{"compound": "HfNb₅C₃N₃", "space_group": "No. 156", "method": "MACE-MPA-0 (machine-learned potential)", "bulk modulus [GPa]": 327}
{"compound": "MgCu₂SiTe₃Se", "space_group": "No. 8", "method": "WC", "computed band gap [eV]": 0.61}
{"compound": "LaZrTaO6", "space_group": "P-31c", "method": "r2SCAN+D3(BJ)-ATM", "CBM effective mass [m₀]": 1.86}
{"compound": "TiAg3", "space_group": "P63/mmc", "system": "-2% biaxial strain in the (0001) plane", "method": "GGA-PBEsol", "density of electronic states g(E) within roughly 0.2 eV on either side of the Fermi level [states/eV per atom]": 1.081, "spin polarisation near the Fermi level [%]": 25.84, "largest single-site spin moment (m_max) [Bohr magnetons]": 0.628, "elastic strain energy [meV atom⁻¹]": 9.744, "⟨σ∥⟩ (tension positive) [GPa]": -4.988}